- a-InGaZnO4, Ga atom (with a share of the trapped electrons; neighbours O at 1.89 and 1.95 Å; H at 1.62 Å; nearest metal In at 2.61 Å; 1.59 Å from the defect) at an O vacancy holding one H (charge -1; as H on metal; the missing O was bonded to 1 In, 1 Ga and 1 Zn; nearest metals In at 1.5 Å, Ga at 1.6 Å, Ga at 2.6 Å, Ga at 3.5 Å and Ga at 3.6 Å): LAK ΔSCF on r2SCAN geometries (remark: not checked against measurements; a learned potential made the glass; the structure isn't a minimum in HSE06; metals trap two of the electrons, and in HSE06 such forms are almost never as stable as charge +1; without the cell's charged background, about 0.2 eV higher per unit of positive charge) Ga 2p core-level shift (CLS) from the mean Ga binding energy in the pristine film -0.62 eV
- β-gallium oxide, Al–F defect pair (Al_Ga–F_O), charge +1, on the Ga site with 6 O at 1.94 to 2.07 Å and the O site with 3 Ga at 1.84 to 1.94 Å, atom: Ga with 3 O at 1.80 to 1.82 Å and 1 F at 1.95 Å, 2.0 Å from the defect: HSE06 ΔSCF on r2SCAN geometries (remark: such values missed their lab check, which had only other elements) gallium 2p core-electron binding energy minus its value at the same site in the defect-free lattice 1.07 eV, ΔE_B(Ga 2p) relative to the perfect-crystal Ga site average 1.11 eV